formula & symmetry & system & functional & remark & result \\
\hline
amorphous multicomponent oxide with In, Ga and Zn cations in a mole ratio of 3:2:1 & - & In atom (bonded to 5 O; 3.86 Å from the defect) at an O vacancy (charge +2; the missing O was bonded to 1 In and 2 Ga; nearest metals In at 1.9 Å, Ga at 2.2 Å, Ga at 2.7 Å, Ga at 3.4 Å and Ga at 3.5 Å) & LAK on r²SCAN geometries & such values missed their lab check, which had only other elements; a learned potential made the glass; includes a lasting rearrangement of the glass & ¹¹⁵In NMR quadrupolar coupling parameter C_Q 265 MHz \\
Ge-Ge bond of the germanium cluster model GeH2(GeH3)-GeH3 undergoing oxidation by H2O2 plus F⁻ in aqueous solution & - & 3 more explicit waters, c(etchant) = 1 mol/L, etchant preassembled, oxidation in one step & r²SCAN-D4/SMD//B3LYP-D4 & this method missed its lab check; the change with temperature is unreliable; another saddle is lower in this method; ωB97M-V's barriers for Ge and SiGe are far above those from measured etch rates & log₁₀(k_TST/s⁻¹) per bond (80 °C, [preassociated etchant] = 1 M) -7.4 \\
monoclinic O2Zr & - & Tc at the Zr position (Tc_Zr), charge -1, spin 1, about C1 symmetry, nucleus: O with 1 Tc at 2.00 Å and 2 Zr at 2.06 to 2.10 Å, 2.0 Å from the atom with the most spin & DFT-HSE06 & - & smallest-magnitude principal value of the ¹⁷O hyperfine tensor -1.17 MHz; intermediate-magnitude principal value of the ¹⁷O hyperfine tensor 5.18 MHz; ¹⁷O principal hyperfine coupling constant (largest in magnitude) -7.63 MHz; core-polarization contribution to the ¹⁷O isotropic hyperfine coupling constant 2.82 MHz \\
monoclinic HfO2 & #14 & Ca at the Hf position (Ca_Hf), charge -1, spin 1/2, about C1 symmetry, nucleus: O with 3 Hf at 2.04 to 2.16 Å, 2.65 Å from the atom with the most spin & DFT-HSE06 & this charge is never the stable one & a_iso(¹⁷O) -13.3 MHz; ¹⁷O anisotropic hfi parameter (A∥ − a)/2 -12.8 MHz; C_Q(¹⁷O) -1.38 MHz; η_Q 0.51; spin density integrated over the atom's Voronoi cell 0.073 electrons; local s-channel spin population (PAW-sphere projection) 0.002 electrons \\